Task: estimate the HISS+SOC result for a (100)-oriented surface of Tl4HgS2 in No. 2 (t_film = 7.8 Å).
Answer: calculated min. direct gap 1.583 eV

Task: estimate the EAM (force field) result for a (100)-oriented surface of Ni3Pt4Co2 in No. 12 (t_film = 12.2 Å).
Answer: surface formation energy 2.32 J/m^2

Q: What does r²SCAN+rVV10 give for a (101)-oriented surface of Ruddlesden-Popper Fe2Sr3O6 (t_film = 11.2 Å) (remark: not the ground state)?
A: The calculated band-gap energy is 0.00 eV.

Q: What does LDA give for Ir incorporated on the Pt sublattice (Ir_Pt) in A15 PtMo3 (doped with 12.5% iridium) (remark: doubtful)?
A: The N(E) within ~0.4 eV of E_F is 1.035 states/eV per atom.

Q: What does PBEsol give for a (11-20)-oriented surface of VMoCr2N4 in No. 187 (t_film = 4.1 Å) (remark: doubtful)?
A: The N(E) within ~0.2 eV of E_F is 0.744 states/eV per atom, the spin polarisation in the vicinity of the Fermi level is -16.70 % and the max. atomic spin moment m_s is 0.901 Bohr magnetons.

Q: What does r²SCAN give for VSe in No. 63?
A: The length of lattice vector a is 3.843 Å, the unit-cell edge length b is 6.372 Å and the c-axis length is 6.035 Å.

Task: estimate the PBEsol result for O incorporated on the F sublattice (O_F) (site 1 of 3) in BiNiF5 in No. 15 (1 out of 20) (remark: not the ground state).
Answer: substitutional energy 1.86 eV

Task: estimate the r²SCAN+rVV10 result for LaY3Te4O4 in C2 (remark: doubtful: it includes the strain energy of another functional's geometry).
Answer: alloy formation enthalpy from the Cmce parent compounds LaTeO and YTeO 6.014 meV/atom

Q: What does r²SCAN give for W2Ta2S7Te in No. 1?
A: The N(E) within ~0.4 eV of E_F is 0.428 states/eV per atom.

Task: estimate the HSE06 result for GaS in No. 58 (remark: doubtful: it includes the strain energy of another functional's geometry).
Answer: E_f -0.70 eV per atom
In the lab, GaS (P63/mmc) shows a formation enthalpy of -209.3 kJ/mol (298 K).

Task: estimate the PBEsol result for Au incorporated on the Ag sublattice (Au_Ag) (next to 8 Ag and 4 Sn) in Sn2Ag5 in No. 2 (1 out of 20).
Answer: substitutional energy -0.16 eV

Task: estimate the mBJ result for neutral C on the Sn site (C_Sn) in zincblende SnC (32-site supercell).
Answer: calculated max. energy gap near E_F 0.831 eV and calculated energy separation between the highest filled and lowest empty states 0.831 eV

Q: What does PBEsol give for AlNiCo8Nb2 in No. 156?
A: The N(E) within ~0.4 eV of E_F is 1.371 states/eV per atom, the spin polarisation in the vicinity of the Fermi level is -11.07 % and the max. atomic spin moment m_s is 1.119 Bohr magnetons.

Q: What does PBEsol give for a (110)-oriented surface of Zn3Au4Ni in No. 123 (t_film = 8.8 Å) (remark: doubtful)?
A: The N(E) within ~0.2 eV of E_F is 0.397 states/eV per atom.

Q: What does mBEEF give for In substituting for Al in Ga3AlSb4 in C2221 (1 in 4) (remark: doubtful: it includes the strain energy of another functional's geometry)?
A: The substitutional energy is 0.28 eV.

Task: estimate the r²SCAN result for As substituting for S (site 1 of 2) in Cs2Ni3S4 in P63/mmc (1 in 16).
Answer: calculated max. energy gap near E_F 0.728 eV and calculated energy separation between the highest filled and lowest empty states 0.000 eV